Q: What does PBE+D3(BJ) give for a two-dimensional structure of SnHgSe<sub>2</sub> (space group Cm, #8) (2 monolayers)?
A: The harmonic mean of the directional hole effective masses is 1.649 m_0.

Q: What does DFT (PBE) give for an Al dopant on a Ge site (Al<sub>Ge</sub>) in CdGeN<sub>2</sub> (space group P3m1, #156) (with 11.1% aluminum and +1% equibiaxial strain parallel to (0001) in the ordered crystal's frame) (remark: doubtful)?
A: The N(E) within ~0.4 eV of E<sub>F</sub> is 0.177 states/eV per atom.

Task: estimate the DFT (PBEsol) result for VNbS<sub>4</sub>(010) (space group Cmmm, #65) (slab thickness = 16.6 Å).
Answer: calculated band gap E<sub>g</sub> 0.0 eV

In experiments on ZnTe (F-43m), the electron affinity is 3.5 eV (300 K).
Q: What does HSE06@PBE give for wurtzite ZnTe(11-20) (space group P6<sub>3</sub>mc, #186) (slab thickness = 4.3 Å)?
A: The E<sub>vac</sub> − E<sub>CBM</sub> is 2.7 eV.